First-principles data

crystal  symmetry  theory  remark  result
Cs3Na3Bi2  P3m1  HSE06 hybrid DFT  -  calculated minimum direct band gap 0.31 eV; calculated E$_{g}$ (with SOC) 0.00 eV
NbTa$_{2}$Ti  F$\bar{4}$3m  r2SCAN meta-GGA  -  density of states at the Fermi level 1.41 per eV per atom
B$_{4}$Ta$_{3}$Zr  Pmm2  r2SCAN meta-GGA  -  CIE L* 75; colour parameter a* 3; yellowness (b*) 5; chroma C* 5
Au$_{3}$GePd$_{12}$  P4/mmm  r2SCAN meta-GGA  -  4d-projected electron count per Pd site in the occupied bands 9.3; occupied Pd 4d band centre relative to E$_{F}$ -2.42 eV; 5d-projected electron count per Au site in the occupied bands 9.7; occupied Au 5d band centre relative to E$_{F}$ -4.01 eV; 4s-projected electron count per Ge site in the occupied bands 1.5; occupied Ge 4s band centre relative to E$_{F}$ -9.07 eV
I$_{6}$Na$_{2}$NpRb  R3  r2SCAN+rVV10  -  electron density-of-states effective mass 19 m_0; N$_{c}$ at 300 K 2.1e+21 per cm³; energy distance to the next-lowest conduction band with the same spin orientation 0.06 eV; energy offset to the CBM of the other spin channel 0.81 eV; hole mass 13 m_0; m$_{dh}$* 5.6 m_0
Pt$_{4}$Sb$_{4}$Sr$_{3}$  Immm  r2SCAN+rVV10  -  N_4d(E$_{F}$) of Sr in states/(eV·Sr atom) 0.32; N_5d(E$_{F}$) of Pt in states/(eV·Pt atom) 0.36; N_5s(E$_{F}$) of Sb in states/(eV·Sb atom) 0.052; N_5p(E$_{F}$) of Sb in states/(eV·Sb atom) 0.49
BaCaGa3  Cmcm  r2SCAN meta-GGA  -  magnitude of e²qQ/h at the Ca site 0.980 MHz; max. NQR freq. (Ca) 0.197 MHz
PdPtSe$_{4}$  C2/m  r2SCAN+rVV10  -  elastic stiffness constant C$_{44}$ 29.5 GPa; elastic stiffness constant C$_{55}$ 26.8 GPa; elastic stiffness constant C$_{66}$ 49.7 GPa; elastic stiffness constant C$_{15}$ -17.0 GPa; elastic stiffness constant C$_{25}$ -18.1 GPa; elastic stiffness constant C$_{35}$ -32.4 GPa
CaGeTe$_{2}$  Pm  r2SCAN+rVV10 shifted to the HSE06 gap  -  long-wavelength limit of the optical refractive index n$_{∞}$ 3.54; ion-clamped dielectric constant 12.6; refractive index at 589 nm 4.26; long-wavelength Δn 0.613; birefringence at a wavelength of 589 nm 0.521; E$_{onset}$ (direct absorption, α = 1/μm) 1.39 eV
NH$_{4}$VO$_{2}$(SO$_{4}$)·3H$_{2}$O  P2$_{1}$  r2SCAN+rVV10  -  slope of E$_{g}$ versus pressure -15.5 meV/GPa; calculated change in band gap per unit volumetric strain 0.52 eV; calculated V(∂E$_{g}$^dir/∂V) 0.49 eV; B 33.6 GPa
ZnAs  P-1  r2SCAN meta-GGA  metallic, and in good metals electrons carry most of the heat  K/G 1.92; longitudinal wave velocity 4.20 km/s; transverse sound velocity 2.33 km/s; average sound speed v$_{avg}$ 2.59 km/s; Debye temperature θ$_{D}$ 281 K; κ$_{L}$,min 0.65 W/(m·K)
FeLa$_{2}$  Pnma  r2SCAN meta-GGA  -  mean net atomic charge of La from Bader analysis 0.79 e; mean net atomic charge of Fe from Bader analysis -1.58 e
CrMo$_{4}$W$_{4}$  Fmmm  r2SCAN meta-GGA  -  mean ε2 over 800–2500 nm (interband only, no Drude term) 26
Ba2MgGa2As4  C2/m  r2SCAN+rVV10  -  mean net atomic charge of Ba from Bader analysis 1.32 e; mean net atomic charge of Mg from Bader analysis 1.63 e; mean net atomic charge of Ga from Bader analysis 0.64 e; mean net atomic charge of As from Bader analysis -1.39 e
Bi$_{2}$Hf$_{3}$Ni$_{4}$Sb$_{2}$  I$\bar{4}$2m  r2SCAN shifted to the HSE06 gap  -  ordinary index n$_{o}$ at 589 nm (E ⊥ c) 5.46; c-axis refractive index at 589 nm 5.48
CaMnO$_{8}$Se$_{2}$  R$\bar{3}$  r2SCAN+U  -  magnetic moment at the Mn site 4.31 μB